Task: estimate the r²SCAN on r²SCAN+rVV10 geometries result for a free-standing (10-10) film of 6 cation layers cut from wurtzite (P63mc) ZnO (2×1 cell, bare, doped with 2 N for O and 1 O vacancy per 34 Å² cell, dopants in the second cation layer) (remark: not checked against measurements).
Answer: energy of solution of nitrogen from NH<sub>3</sub>, releasing H<sub>2</sub>O 2.720 eV per N and change in E<sub>vac</sub>(dopant side) − E<sub>vac</sub>(far side) due to doping -0.42 eV